DFT results

Q: What does DFT-PBE give for the Mn2NiZn(110) surface (P4/mmm) (8.3 Å thick)?
A: The D(E) averaged from about 0.2 eV below to about 0.2 eV above EF is 0.572 states/eV per atom, the degree of spin polarisation around EF is -26.41 % and the highest spin moment of any atom is 3.750 Bohr magnetons.

Q: What does DFT-PBEsol give for a neutral missing O atom (v_O) (site 1 of 4) in W2RuIrO8 (Cmm2) (supercell size: 24 atoms, reference: pure elements)?
A: The E_form is 3.69 eV.